Calculated properties

| compound | system | functional | remark | result |
|---|---|---|---|---|
| thermal ALD of ZrAl3 on Al-terminated D023-ZrAl3(110) from ZrCpCl3, then Al(CH3CH(CH2)CH3)3 | doses: 10 Pa for 2 s then 100 Pa for 10 s, with 5 s purges | a mean-field microkinetic model on r2SCAN+rVV10//rev-vdW-DF2 (worse than guessing on published processes) | this model missed its lab check; the model has no sink for the precursor's carbon, so any that stays limits growth; the cycles deposit an excess of the co-reactant's metal, with solid Al4C3 favoured; the co-reactant alone keeps depositing its own metal | net Al atom uptake per ALD cycle at 400 °C 440000 atoms/nm²; net Zr atom uptake per ALD cycle at 400 °C 0.027 atoms/nm² |
| thermal ALD of CuAl on Al/Cu-terminated η2-CuAl(001) (axes b < c < a) from [CuCl]3, then Al(N(CH3)2)3, then H2 | doses: 10 Pa for 2 s then 100 Pa for 10 s then 100 Pa for 10 s, with 5 s purges | a mean-field microkinetic model on rev-vdW-DF2 (worse than guessing on published processes) | this model missed its lab check; growth may be false or begin too cold, as the functionals may put it too far downhill; growth from the precursor alone may be false; saturation is unsure, as dense layers rebuild the surface; by-products leave only because the model's crowding weakens their binding; unlimited, CVD-like growth from an endless supply of gas, off the film's composition; the amount may depend on the film's assumed reach; the co-reactant alone keeps depositing its own metal | net Al atom uptake per ALD cycle at 300 °C 180000 atoms/nm²; net Cu atom uptake per ALD cycle at 300 °C 80 atoms/nm² |
| thermal ALD of CuAl2 on Al/Cu-terminated θ-CuAl2(101) from [Cu(iPr-amd)]2, then Al(CH3)3, then H2 | doses: 10 Pa for 2 s then 100 Pa for 10 s then 100 Pa for 10 s, with 5 s purges, iPr-amd: N,N'-diisopropylacetamidinate | a mean-field microkinetic model on rev-vdW-DF2 (worse than guessing on published processes) | this model missed its lab check; growth from the precursor alone may be false; the precursor already loosens a ligand as it lands; the model has no sink for the precursor's carbon, so any that stays limits growth; saturation is unsure, as dense layers rebuild the surface; self-limited growth, off the film's composition, with solid AlN favoured; the amount may depend on the film's assumed reach | net Al atom uptake per ALD cycle at 300 °C 0.93 atoms/nm²; net Cu atom uptake per ALD cycle at 300 °C 2.3 atoms/nm² |